First-principles data

Formula; Symmetry; Method; Magnetic moment [μ_B/atom]
SnSc₂Y₂SiO; P4/nmm, #129; r²SCAN; 0.23
ordered WTe₀.₅Se₁.₅; P6₃/mmc, #194; r2SCAN+rVV10; 0.00